Simulation summary

r2SCAN+U+rVV10 predicts that trigonal KCaVCl$_6$ in P$\bar{3}$1c has an average Bader volume per K atom of 21.3 Å³, an average Bader volume per Ca atom of 13.2 Å³, an average Bader volume per V atom of 9.4 Å³ and an average Bader volume per Cl atom of 33.8 Å³. DFT-r2SCAN gives hexagonal Ti$_3$FeAl$_3$Ge$_2$ in P$\bar{6}$2m an average Bader volume per Ti atom of 11.3 Å³, an average Bader volume per Fe atom of 26.3 Å³, an average Bader volume per Al atom of 8.0 Å³ and an average Bader volume per Ge atom of 26.3 Å³. DFT-r2SCAN gives trigonal LiAcPt$_2$Ge$_2$ in P$\bar{3}$m1 an average Bader volume per Li atom of 3.3 Å³, an average Bader volume per Ac atom of 25.1 Å³, an average Bader volume per Pt atom of 26.7 Å³ and an average Bader volume per Ge atom of 18.4 Å³. DFT-r2SCAN gives Ca5Pd in Pmma an average Bader volume per Ca atom of 26.8 Å³ and an average Bader volume per Pd atom of 57.9 Å³. r2SCAN+rVV10 predicts that FrKTe5 in Cm has an average Bader volume per Fr atom of 41.5 Å³, an average Bader volume per K atom of 24.8 Å³ and an average Bader volume per Te atom of 43.2 Å³. DFT-r2SCAN predicts that monoclinic HfAg$_9$ in C2/m has an average Bader volume per Hf atom of 14.5 Å³ and an average Bader volume per Ag atom of 17.9 Å³. DFT-r2SCAN predicts that hexagonal CaLa$_{11}$ in P6/mmm has an average Bader volume per Ca atom of 20.1 Å³ and an average Bader volume per La atom of 39.4 Å³. DFT-r2SCAN predicts that tetragonal La$_2$Ni$_3$PtAs$_4$ in P$\bar{4}$m2 has an average Bader volume per La atom of 20.4 Å³, an average Bader volume per Ni atom of 13.2 Å³, an average Bader volume per Pt atom of 20.6 Å³ and an average Bader volume per As atom of 19.0 Å³. r2SCAN+rVV10 gives RbAc2PaS6 in R3 an average Bader volume per Rb atom of 27.9 Å³, an average Bader volume per Ac atom of 26.2 Å³, an average Bader volume per Pa atom of 19.1 Å³ and an average Bader volume per S atom of 35.8 Å³. DFT-r2SCAN gives tetragonal MoCr$_2$Ge in P4$_2$/mmc an average Bader volume per Mo atom of 15.5 Å³, an average Bader volume per Cr atom of 11.8 Å³ and an average Bader volume per Ge atom of 16.6 Å³. r2SCAN+rVV10 predicts that rhombohedral In$_5$Br$_4$Cl in R$\bar{3}$m has an average Bader volume per In atom of 31.1 Å³, an average Bader volume per Br atom of 38.9 Å³ and an average Bader volume per Cl atom of 32.2 Å³. DFT-r2SCAN gives CaPdAs in Pnma an average Bader volume per Ca atom of 14.1 Å³, an average Bader volume per Pd atom of 23.7 Å³ and an average Bader volume per As atom of 26.7 Å³. DFT-r2SCAN gives MnCo in Imma an average Bader volume per Mn atom of 11.8 Å³ and an average Bader volume per Co atom of 13.0 Å³. DFT-r2SCAN predicts that trigonal LaScPd$_2$Sn$_2$ in P$\bar{3}$m1 has an average Bader volume per La atom of 24.2 Å³, an average Bader volume per Sc atom of 11.4 Å³, an average Bader volume per Pd atom of 23.9 Å³ and an average Bader volume per Sn atom of 26.3 Å³. DFT-r2SCAN predicts that orthorhombic CaCu$_5$Si$_2$ in Immm has an average Bader volume per Ca atom of 13.2 Å³, an average Bader volume per Cu atom of 14.4 Å³ and an average Bader volume per Si atom of 16.2 Å³. DFT-r2SCAN gives orthorhombic La$_{10}$Si$_{17}$ in Imm2 an average Bader volume per La atom of 23.2 Å³ and an average Bader volume per Si atom of 23.4 Å³.